Computed values

According to r2SCAN on r2SCAN+rVV10 geometries, a surface Ru atom (bonded to 9 Ru, and to 2 C and Ni of the adsorbate; 0.1 Å above the adsorbate-free surface's top heavy atom) beside intact adsorbed NiCp2 on bare Ru(0001) (coverage 0.99 per nm²) (remark: partly dissociated, with a bond stretched by over 18%) has a ground-state partial charge on Ru from Bader analysis of 0.07 e and a net Bader charge of the core-ionized ruthenium atom, core-hole charge included of -0.22 e.